Calculated properties

DFT (PBEsol) predicts that the band of the Si-O stretch of O bonded to Hf and Si (mixed with the Hf-O stretch of O bonded to Hf and Si; one mode per cell) at the reacting site before the step O-HfI3* + NH3 → O-HfI2(NH2)* + HI (earlier: HfI4 binds at O-H and loses I as HI) on α-cristobalite SiO$_{2}$(101) surface with 4.9 single silanol groups per nm² (1.6 nm² supercell) (remark: not checked against measurements) has an IR intensity per cell with the field normal to the surface of 400 km/mol.